{"compound": "orthorhombic Hg7MnS8", "space_group": "Fmm2", "system": "near configuration", "method": "r²SCAN", "shortest Mn–Mn distance [angstrom]": 4.115}
{"compound": "tetragonal Mg25Mn2Se27", "space_group": "I-4m2", "system": "dopant pair: middle", "method": "HSE", "shortest Mn–Mn distance [angstrom]": 5.953}